DFT results

Within HSE, substitutional Sn paired with substitutional N (Sn<sub>Si</sub>–N<sub>Si</sub>) in silicon (charge 0, spin 1/2, about C3v symmetry, nucleus: Si with 1 N at 1.87 Å and 3 Si at 2.36 to 2.43 Å, 3.61 Å from the atom with the most spin, mean of 3 alike) (remark: the isotropic part lacks core polarization) is found to have an isotropic HFCC of ²⁹Si of 4.84 MHz and an A<sub>dip</sub>(²⁹Si) (A∥ = A<sub>iso</sub> + 2A_dip) of -1.71 MHz.